Computed values

bare Ni(111), ordered monolayer of the sulfonic acid C12H26O3S (R-SO3H → RSO3* + ½ H2, R = dodecyl), 3.21 molecules per nm², 1 per cell by r2SCAN+rVV10 on rev-vdW-DF2 geometries (remark: not checked against measurements; uncertain by about 0.2 μB) => change in the ferromagnetic slab's spin moment on coating 0.2 μB per molecule